1. Pd₃Pt₃Si₈ (palladium platinum silicide) (P2/m, No. 10): r²SCAN+rVV10 (remark: doubtful: it includes the strain energy of another functional's geometry) ΔHf -0.41 eV/atom
2. NbPtAg3Pd (C2/m): LDA (remark: doubtful: it includes the strain energy of another functional's geometry) ΔHf -0.06 eV/atom